InGa3AlAs5 in Cm, Cd substituting for Ga (site 2 of 3), 1 in 9; PBE; unit-cell edge length a: 7.173 angstrom; cell length b: 4.142 angstrom; c-axis length: 17.08 angstrom; mean dopant–neighbour distance over the 4 closest atoms: 2.631 angstrom; relative variation of the volume per atom: 1.093 %
Au2MgSiS4 in Pmn2_1, orthorhombic, nanosheet, number of layers: 1; HSE06@PBE (remark: doubtful: the step to a band edge, which was taken from another method's bands, may not hold here); electron affinity (EA): 3.1 eV
ordered CrI0.5Cl2.5, nanosheet; r2SCAN (remark: doubtful); electron affinity (EA): 5.1 eV
ordered ThSi0.5Ge0.5O4 in I-4m2, tetragonal; MACE-MPA-0 (machine-learned potential); shear modulus (VRH average): 57.95 GPa; Young's modulus (Voigt–Reuss–Hill average): 154.3 GPa; highest phonon frequency at q = 0 for the cell used in the calculation: 836.8 cm-1; ThSiO4–ThGeO4 mixing energy (I41/amd endmembers as reference): 1.386 meV per atom; Poisson's ratio (Hill): 0.331; polycrystalline longitudinal sound velocity: 5.837 km/s